Simulation summary

Formula	Symmetry	System	Theory	Remark	Result
CaFeGaO₄	Cmcm	vanadium incorporated on the Fe sublattice, 1 in every 6 substituted	DFT-r2SCAN	doubtful: the moment doesn't fit the electron count, so bands are partly filled on this k-mesh	total spin moment per cell 3.544 μB; maximum site-projected spin moment 3.799 μB
ZnAl₂Se₃Te	P1	Ag(Zn), 1 in every 5 substituted	DFT-r2SCAN	-	total spin moment per cell 1 μB; maximum site-projected spin moment 0.247 μB
Ba₃Sc₂Cu₂O₅S₂	I4/mmm	Pd(Cu), 1 in every 4 substituted	DFT-PBEsol	doubtful: the moment doesn't fit the electron count, so bands are partly filled on this k-mesh	total spin moment per cell 0.732 μB; maximum site-projected spin moment 0.188 μB
ScGa3Al3N7	R3m	Zn substituting for Ga (site 2 of 3), 16.7% Zn	r2SCAN+D3(BJ)-ATM	doubtful: the moment doesn't fit the electron count, so bands are partly filled on this k-mesh	total spin moment per cell 0.750 μB; maximum site-projected spin moment 0.344 μB
β-YDS	-	Nb(Si), 1 in every 6 substituted	r2SCAN+D3(BJ)	-	total spin moment per cell 1 μB; maximum site-projected spin moment 0.449 μB
Ba5Bi2O2	P4/mmm	neutral Bi vacancy (8-fold site), 36-atom cell	DFT-r2SCAN	doubtful: the moment doesn't fit the electron count, so bands are partly filled on this k-mesh	total spin moment per cell 0.750 μB; maximum site-projected spin moment 0.016 μB
Na2ScCrO4	P2/m	neutral O vacancy (6-fold site), 32-atom cell	LDA+U	-	total spin moment per cell 12 μB; maximum site-projected spin moment 3.411 μB
Fe₂ZnAl	P4/mmm	neutral Zn(Fe), supercell of 32 atoms	DFT-PBEsol	doubtful	total spin moment per cell 29.34 μB
Eu₂PI	R-3m	neutral V(Eu), supercell of 28 atoms	HSEsol	-	total spin moment per cell 89 μB; maximum site-projected spin moment 6.902 μB
NiC₂N₂S₂	C2/m	neutral N(S), supercell of 42 atoms	TASK	-	total spin moment per cell 10.99 μB; maximum site-projected spin moment 1.500 μB
WMo₂Se₂Te₄	P-6m2	Sb(W), 1 in every 4 substituted	DFT-r2SCAN	doubtful	total spin moment per cell 0.125 μB; maximum site-projected spin moment 0.030 μB
KSrRhH₆	F-43m	Ru(Rh), 1 in every 8 substituted	r2SCAN+D3(BJ)-ATM	-	total spin moment per cell 1 μB; maximum site-projected spin moment 0.599 μB